Calculated properties

gas-phase reaction BCl$_3$ + PH$_3$ → BCl$_2$PH$_2$ + HCl
functional: ωB97M-V//ωB97X-D3(BJ)
reaction enthalpy at 298 K: 61.5 kJ/mol
Gibbs energy of reaction at 100 °C and 1 bar: 58.4 kJ/mol
Gibbs energy of reaction at 200 °C and 1 bar: 57.3 kJ/mol
Gibbs energy of reaction at 300 °C and 1 bar: 56.0 kJ/mol
Gibbs energy of reaction at 400 °C and 1 bar: 54.6 kJ/mol

gas-phase ligand exchange between MoF$_5$ and SiH$_2$Cl$_2$ to form MoHF$_4$ and SiHCl$_2$F
functional: CCSD(T)//ωB97X-D3(BJ)
remark: not checked against measurements
reaction enthalpy at 298 K: -62.8 kJ/mol

gas-phase oxidative addition WCp2 + GeH4 → WH(GeH3)Cp2
functional: r2SCAN-D4//ωB97X-D3(BJ)
remark: the same calculation in ωB97M-V missed its lab check on transition metals' reaction enthalpies; strong spin-orbit coupling is left out
reaction enthalpy at 298 K: -191.1 kJ/mol

gas-phase reaction Hf(N(CH3)2)3Cp + SiH(NH2)3 → HfH(N(CH3)2)3 + Si(NH2)3(cyclo[CHCHCHCHCH]), second reactant: a molecular model of a hydride on nitride; surface modeled: silicon nitride
functional: PBE0-D3(BJ)//ωB97X-D3(BJ)
remark: not checked against measurements
reaction enthalpy at 298 K: 144.5 kJ/mol

gas-phase reaction MoO2Br2 + SiF(OSiH3)3 → MoO(OSi(OSiH3)3)Br2F, second reactant: a molecular model of a fluoride; surface modeled: silica
functional: PBE0-D3(BJ)//ωB97X-D3(BJ)
remark: not checked against measurements
reaction enthalpy at 298 K: -10.9 kJ/mol

the gas-phase protolysis Mo(CH3O)2F4 + CH3OH → Mo(CH3O)3F3 + HF
functional: r2SCAN-D4//ωB97X-D3(BJ) (ωB97X-V for some structures)
remark: the same calculation in ωB97M-V missed its lab check on transition metals' reaction enthalpies
reaction enthalpy at 298 K: 6.3 kJ/mol

gas-phase reaction Ta(CH$_3$)Cl$_2$F$_2$ + HF → TaCl$_2$F$_3$ + CH$_4$
functional: ωB97M-V//ωB97X-D3(BJ)
remark: this method missed its lab check on transition metals' reaction enthalpies
reaction enthalpy at 298 K: -161.4 kJ/mol
Gibbs energy of reaction at 100 °C and 1 bar: -154.6 kJ/mol
Gibbs energy of reaction at 200 °C and 1 bar: -152.8 kJ/mol
Gibbs energy of reaction at 300 °C and 1 bar: -150.8 kJ/mol
Gibbs energy of reaction at 400 °C and 1 bar: -148.6 kJ/mol

gas-phase reaction ScCl$_3$ + PH$_3$ → Sc(PH$_2$)Cl$_2$ + HCl
functional: CCSD(T)//ωB97X-D3(BJ)
remark: the same calculation in ωB97M-V missed its lab check on transition metals' reaction enthalpies
reaction enthalpy at 298 K: 157.2 kJ/mol

gas-phase conversion of SiCl4 to SiCl3NHN(CH3)2 via protonolysis by (CH3)2NNH2 with release of HCl
functional: PBE0-D3(BJ)//ωB97X-D3(BJ)
reaction enthalpy at 298 K: 8.9 kJ/mol

Si(OCH$_2$)(OCH$_3$)$_3$ + NH$_3$ abstraction channel of the gas-phase Si(OCH$_3$)$_4$ + NH$_2$ reaction
functional: PW6B95-D3(BJ)//ωB97X-D3(BJ)
reaction enthalpy at 298 K: -43.9 kJ/mol

homogeneous gas reaction in which Co(CO)$_3$ oxidatively adds CH$_3$OH to afford CoH(CH$_3$O)(CO)$_3$
functional: PBE0-D3(BJ)//ωB97X-D3(BJ)
remark: the same calculation in ωB97M-V missed its lab check on transition metals' reaction enthalpies; the path may end in a higher isomer of the product
reaction enthalpy at 298 K: 42.8 kJ/mol

gas-phase ligand exchange between AlH(CH$_3$)Cl and BH$_3$ to form AlH$_2$Cl and BH$_2$CH$_3$
functional: CCSD(T)//ωB97X-D3(BJ)
remark: not checked against measurements
reaction enthalpy at 298 K: -4.3 kJ/mol

gas-phase reaction ScBr$_3$ + CH$_3$CH$_2$OH → Sc(CH$_3$CH$_2$O)Br$_2$ + HBr
functional: CCSD(T)//ωB97X-D3(BJ)
remark: the same calculation in ωB97M-V missed its lab check on transition metals' reaction enthalpies
reaction enthalpy at 298 K: 5.3 kJ/mol

gas-phase reaction NiBr2 + NH3 → NiBr(NH2) + HBr
functional: CCSD(T)//PBE0-D3(BJ)
remark: not checked against measurements; the program warned about an electronic state
reaction enthalpy at 298 K: 91.5 kJ/mol

gas-phase protolysis Rh(MeCp)(chd) + HI → Rh(chd)I + MeCpH, MeCpH: 1-methylcyclopentadiene, chd: 1,3-cyclohexadiene
functional: r2SCAN-D4//ωB97X-D3(BJ)
remark: the same calculation in ωB97M-V missed its lab check on transition metals' reaction enthalpies
reaction enthalpy at 298 K: 55.6 kJ/mol

gas-phase conversion of Nb(OH)3Cl2 to Nb(OH)4Cl via protonolysis by H2O with release of HCl
functional: ωB97M-V//ωB97X-D3(BJ)
remark: this method missed its lab check on transition metals' reaction enthalpies
reaction enthalpy at 298 K: 7.9 kJ/mol
Gibbs energy of reaction at 100 °C and 1 bar: 11.4 kJ/mol
Gibbs energy of reaction at 200 °C and 1 bar: 12.1 kJ/mol
Gibbs energy of reaction at 300 °C and 1 bar: 12.6 kJ/mol
Gibbs energy of reaction at 400 °C and 1 bar: 12.9 kJ/mol

gas-phase ligand exchange Rh(C2H4)2(acac) + GeH4 → RhH(C2H4)2 + GeH3OC(CH3)(CHC(CH3)(O)), acac: acetylacetonate
functional: PW6B95-D3(BJ)//ωB97X-D3(BJ)
remark: not checked against measurements
reaction enthalpy at 298 K: 149.2 kJ/mol

gas-phase reaction Ta(CH$_3$)$_3$Cl$_2$ + CH$_3$CH$_2$OH → Ta(CH$_3$CH$_2$O)(CH$_3$)$_3$Cl + HCl
functional: CCSD(T)//ωB97X-D3(BJ)
remark: the same calculation in ωB97M-V missed its lab check on transition metals' reaction enthalpies
reaction enthalpy at 298 K: -24.3 kJ/mol

gas-phase ligand exchange between WOF$_4$ and Al(CH$_3$)$_2$Cl to form WOClF$_3$ and Al(CH$_3$)$_2$F
functional: PBE0-D3(BJ)//ωB97X-D3(BJ)
remark: not checked against measurements
reaction enthalpy at 298 K: 2.3 kJ/mol

homogeneous gas reaction of CuI with N$_2$O yielding CuOI and N$_2$ by transfer of an oxygen atom
functional: PW6B95-D3(BJ)//ωB97X-D3(BJ)
remark: the same calculation in ωB97M-V missed its lab check on transition metals' reaction enthalpies
reaction enthalpy at 298 K: -0.2 kJ/mol

insertion CuI(g) + SiCl$_2$(g) → Cu(SiCl$_2$I)(g)
functional: ωB97M-V//ωB97X-D3(BJ)
remark: this method missed its lab check on transition metals' reaction enthalpies
reaction enthalpy at 298 K: -113.8 kJ/mol
Gibbs energy of reaction at 100 °C and 1 bar: -57.4 kJ/mol
Gibbs energy of reaction at 200 °C and 1 bar: -41.6 kJ/mol
Gibbs energy of reaction at 300 °C and 1 bar: -26.0 kJ/mol
Gibbs energy of reaction at 400 °C and 1 bar: -10.4 kJ/mol

the gas-phase protolysis InClI2 + HI → InI3 + HCl
functional: PW6B95-D3(BJ)//ωB97X-D3(BJ)
reaction enthalpy at 298 K: -30.5 kJ/mol

gas-phase reaction MoO2(acac)2 + C6H5OH → MoO(OC6H5)(acac)2(OH), second reactant: a molecular model of a phenolic hydroxyl; surface modeled: an oxidised carbon mask, or a resist; acac: acetylacetonate
functional: PW6B95-D3(BJ)//ωB97X-D3(BJ) (ωB97X-V for some structures)
remark: not checked against measurements
reaction enthalpy at 298 K: 19.4 kJ/mol

gas-phase reaction Ta(CH$_3$)(NH$_2$)$_2$Cl$_2$ + NH$_3$ → Ta(NH$_2$)$_3$Cl$_2$ + CH$_4$
functional: PW6B95-D3(BJ)//ωB97X-D3(BJ)
remark: the same calculation in ωB97M-V missed its lab check on transition metals' reaction enthalpies
reaction enthalpy at 298 K: -107.8 kJ/mol